Simulation summary

With DFT (r2SCAN), we obtain for a (11-20) slab of Si2CGe (No. 156) (8.6 Å thin film) a surface energy σ of 0.32 J/m2.

With DFT (PBE), we obtain for a (100) slab of TaMo (No. 65) (8.0 Å thin film) a workfunction of 3.85 eV.

With HSEsol, we obtain for the neutral P vacancy (V_P) (next to 2 Al and 2 In) in Al3InP2Sb2 (No. 1) (32-site supercell) (remark: doubtful) a net μ_spin per cell of 0.000 Bohr magnetons and a maximum local spin moment of 0.000 Bohr magnetons.

Calculations on P substituting for S (site 1 of 3) in Cd4ZnS3Se2 (Cm) (1 in 9) with hybrid DFT (HSE06) (remark: doubtful) yield a net μ_spin per cell of 0.000 Bohr magnetons and a maximum local spin moment of 0.054 Bohr magnetons.

With DFT (PBEsol), we obtain for a (010) slab of orthorhombic vanadium(V) oxide (No. 59) (5.8 Å thin film) an E_vac − E_VBM of 6.67 eV.

Calculations on SnCN2H5I2Br (No. 6) with DFT (LDA) yield a direction-averaged hole mass mh (harmonic mean) of 0.071 m0.

Calculations on a (11-20) slab of NaYbS2 (No. 166) (7.7 Å thin film) with PET-OMat-S (machine-learned potential) yield a surface energy σ of 0.76 J/m2.

With HSE06@PBE, we obtain for the (110) surface of AlSb (F-43m) (17.4 Å film) a calculated minimum direct band gap of 1.781 eV. Experiment gives bulk AlSb (F-43m) a smallest direct gap of 2.2 eV (Gamma-point gap).